Computed values

Formula; Functional; Result
HfO2 (100) (P42/nmc) deposited on ZrO2 (100) (P42/nmc), fit 3; r²SCAN+rVV10 with HSE06 band edges; "hole barrier from HfO2 into ZrO2 0.172 eV; electron barrier from ZrO2 into HfO2 0.784 eV"
Li2Te (111) (Fm-3m) deposited on La2O2Te (102) (I4/mmm), fit 4; r²SCAN+rVV10 with HSE06 band edges; "hole barrier from Li2Te into La2O2Te -0.188 eV; electron barrier from La2O2Te into Li2Te 0.115 eV"
Pna21 LiB3O5(100) on I-42d CuInSe2(101); r²SCAN+rVV10 with HSE06 band edges; "hole barrier from LiB3O5 into CuInSe2 -4.79 eV; electron barrier from CuInSe2 into LiB3O5 2.89 eV"
Fd-3m Ca2Nb2O7(110) on F-43m CdSe(110); r²SCAN+rVV10 with HSE06 band edges; "hole barrier from Ca2Nb2O7 into CdSe -0.614 eV; electron barrier from CdSe into Ca2Nb2O7 0.922 eV"
Co3O4 (110) (Fd-3m) deposited on GaAs (110) (F-43m); r²SCAN+rVV10 with HSE06 band edges; "hole barrier from Co3O4 into GaAs -1.70 eV; electron barrier from GaAs into Co3O4 0.193 eV"
BaTiSi3O9 (0001) (P-6c2) deposited on Na2O (111) (Fm-3m); r²SCAN+rVV10 with HSE06 band edges; "hole barrier from BaTiSi3O9 into Na2O -1.83 eV; electron barrier from Na2O into BaTiSi3O9 -0.352 eV"
MoO3 (100) (Pnma) deposited on GaSe (0001) (P-6m2); r²SCAN+rVV10 with HSE06 band edges; "hole barrier from MoO3 into GaSe -2.79 eV; electron barrier from GaSe into MoO3 -1.36 eV"
Cmc21 Rb2Se3(110) on Fd-3m Si(111); r²SCAN+rVV10 with HSE06 band edges; "hole barrier from Rb2Se3 into Si -0.776 eV; electron barrier from Si into Rb2Se3 -0.348 eV"
CuScS2 (11-20) (P3m1) deposited on InP (110) (F-43m); r²SCAN+rVV10 with HSE06 band edges; "hole barrier from CuScS2 into InP 0.285 eV; electron barrier from InP into CuScS2 0.751 eV"
P42/mnm TiO2(110) on R-3m CuRhO2(10-14), fit 2; r²SCAN+rVV10 with HSE06 band edges; "hole barrier from TiO2 into CuRhO2 -1.86 eV; electron barrier from CuRhO2 into TiO2 -0.781 eV"
P21/m PbTi3O7(100) on I-42d CuInS2(110); r²SCAN+rVV10 with HSE06 band edges; "hole barrier from PbTi3O7 into CuInS2 -1.39 eV; electron barrier from CuInS2 into PbTi3O7 0.705 eV"
CaWO4 (001) (I41/a) deposited on CaF2 (110) (Fm-3m), fit 3; r²SCAN+rVV10 with HSE06 band edges; "hole barrier from CaWO4 into CaF2 1.71 eV; electron barrier from CaF2 into CaWO4 -2.20 eV"
WSe2 (0001) (P63/mmc) deposited on RbAu (110) (Pm-3m); r²SCAN+rVV10 with HSE06 band edges; "hole barrier from WSe2 into RbAu -1.51 eV; electron barrier from RbAu into WSe2 -0.278 eV"
Ca3Ti2O7 (100) (Cmc21) deposited on PbI2 (0001) (P63mc) [4H polytype]; r²SCAN+rVV10 with HSE06 band edges; "hole barrier from Ca3Ti2O7 into PbI2 1.06 eV; electron barrier from PbI2 into Ca3Ti2O7 2.89 eV"
Ca5P3O12F (11-20) (P63/m) deposited on SnO2 (110) (P42/mnm); r²SCAN+rVV10 with HSE06 band edges; "hole barrier from Ca5P3O12F into SnO2 -0.360 eV; electron barrier from SnO2 into Ca5P3O12F 4.33 eV"
BaAu2O4 (110) (I41/a) deposited on RbAu (110) (Pm-3m); r²SCAN+rVV10 with HSE06 band edges; "hole barrier from BaAu2O4 into RbAu -0.900 eV; electron barrier from RbAu into BaAu2O4 1.92 eV"